First-principles data

Formula; Space group; System; Method; Result
PbSi6CGe6; Cm; +1% (001) biaxial strain, out-of-plane dimension fixed; GGA-PBEsol; "ΔE vs. the undeformed cell 2.340 meV/atom; half-trace of the in-plane stress tensor (compression negative) 1.855 GPa"
K2NiF4-type calcium orthogermanate; -; +1.5% uniaxial deformation along [110]; r²SCAN; "ΔE vs. the undeformed cell 1.657 meV/atom; stress along the uniaxial loading direction (positive for tension) 3.312 GPa"
Cu2AgAlNi12; P-1; (010) in-plane biaxial strain of -1.5%; EAM (force field); "ΔE vs. the undeformed cell 3.385 meV/atom; half-trace of the in-plane stress tensor (compression negative) -3.172 GPa"
C4Cl3CoO4Si; R3; -1.5% uniaxial deformation along [11-20]; CHGNet 0.3.0+D3(BJ) (machine-learned potential); "ΔE vs. the undeformed cell -0.042 meV/atom; stress along the uniaxial loading direction (positive for tension) -0.056 GPa"
ordered Ta0.5Nb0.5As; Imm2; (001) in-plane biaxial strain of -1.2%; r²SCAN; "ΔE vs. the undeformed cell 5.263 meV/atom; half-trace of the in-plane stress tensor (compression negative) -3.965 GPa"
Mg3La3Pt2Pd; P-62m; +1% biaxial strain in the (0001) plane, other dimensions held; PET-OMat-S (machine-learned potential); "ΔE vs. the undeformed cell 1.932 meV/atom; half-trace of the in-plane stress tensor (compression negative) 1.270 GPa"
ZrHf3CN2; R3m; +3% uniaxial deformation along [11-20]; PET-OMAD-S (machine-learned potential); "ΔE vs. the undeformed cell 10.79 meV/atom; stress along the uniaxial loading direction (positive for tension) 8.400 GPa"
Ga4Ni2CoCa; R-3m; (10-10) in-plane biaxial strain of -0.75%; MACE-MPA-0 (machine-learned potential); "ΔE vs. the undeformed cell 0.735 meV/atom; half-trace of the in-plane stress tensor (compression negative) -0.986 GPa"